Simulation summary

When Ge on Al's site next to a vacancy of Al in wurtzite AlN [P63mc] (charge +1, spin 3/2, about Cs symmetry, nucleus: Al with 4 N at 1.87 to 1.90 Å, 4.61 Å from the atom with the most spin) is calculated with DD-PBE0 on HSE06 geometries, the ²⁷Al quadrupolar coupling constant is 4.51 MHz and the net spin within the atom's Voronoi cell is -0.002 electrons.

We ran PBEsol on HSE06 geometries on lanthanum replacing aluminum next to an oxygen vacancy defect in alpha-Al2O3 [R-3c] (charge -1, spin 1/2, about C1 symmetry, nucleus: Al with 5 O at 1.87 to 2.06 Å, 2.96 Å from the atom with the most spin) and found that its ²⁷Al quadrupolar coupling constant is -8.57 MHz and its net spin within the atom's Voronoi cell is 0.019 electrons.